Calculated properties

We ran HSE on P on the Si site in olivine-type Mg2Se4Si and found that its transition level above valence band (+1/-1) is 1.81 eV, its transition level below conduction band (+1/-1) is 1.26 eV, its transition level above valence band (-1/-3) is 2.77 eV and its transition level below conduction band (-1/-3) is 0.29 eV. We ran HSE on the (11-20) facet of Ba2Mg12Sn7 (P-3) (terminated by a half-occupied layer of Ba2Sn over Mg, from the bulk band edges) and found that its ionization potential is 3.09 eV.